Computed values

Crystal; Space group; System; Functional; Remark; Ionization energy [eV]; experimental value
Rb2TeO2F4; C2/m; (110) surface, 10.4 Å film; r2SCAN+D4; -; 5.93; -
ZnSe; Pmmn; (010) face, 6.1 Å thick layer; mBEEF; -; 6.19; ZnSe (phase not stated): ionisation energy 6.82 eV (photothreshold)
Hf₂S₃Te; C2/m; 2D form, 3 monolayers; HISS+SOC; doubtful: this k-mesh is coarse for a metal; 5.57; -
Fr₂RbNbTe₄; I-42m; (100) face, 9.2 Å thick layer; HSE06 hybrid DFT; doubtful: the cells may differ in a second way, such as a distortion that only some of them made, so their differences needn't come from the stated change; 5.20; -